DFT results

Task: estimate the DFT-PBE result for CoCuAs2P2 in P-1 (2 + 2 superlattice).
Answer: average bond length from P to its 4 closest atoms 2.279 Å